{"compound": "orthorhombic Si2 W1 Zr1", "space_group": "Pmc2₁", "method": "r²SCAN+SOC", "density of states within about 0.2 eV of the Fermi energy [states/eV per atom]": 0.642}
{"compound": "hexagonal Ga1 Se1 Te1 Tl1", "space_group": "P6₃mc", "system": "2D sheet, 2L", "method": "DFT-LDA", "density of states within about 0.2 eV of the Fermi energy [states/eV per atom]": 0.115}
{"compound": "tetragonal sodium iron arsenide (NaFeAs)", "space_group": "P4/nmm", "method": "GGA-PBE", "remark": "doubtful", "density of states within about 0.2 eV of the Fermi energy [states/eV per atom]": 0.528}
{"compound": "monoclinic Hf1 Se8 V1 Zr2", "space_group": "C2/m", "system": "2D sheet, layer number N = 1", "method": "PBE+D3(BJ)", "remark": "doubtful", "density of states within about 0.2 eV of the Fermi energy [states/eV per atom]": 0.441, "maximum site-projected spin moment [μ_B]": 1.215}
{"compound": "trigonal Pt1 Se1 Te1", "space_group": "P3̄m1", "method": "GGA-PBE", "density of states within about 0.2 eV of the Fermi energy [states/eV per atom]": 0.383}
{"compound": "FeB-type YNi", "space_group": "Pnma", "method": "GGA-PBEsol", "density of states within about 0.2 eV of the Fermi energy [states/eV per atom]": 0.750}
{"compound": "orthorhombic dicobalt carbide (Co₂C)", "space_group": "Pnnm", "method": "WC", "density of states within about 0.2 eV of the Fermi energy [states/eV per atom]": 0.943}
{"compound": "(112̄0)-oriented L11 NiCu surface", "space_group": "R3̄m", "system": "4.9 Å thick film", "method": "DFT-LDA", "remark": "doubtful", "density of states within about 0.2 eV of the Fermi energy [states/eV per atom]": 1.379}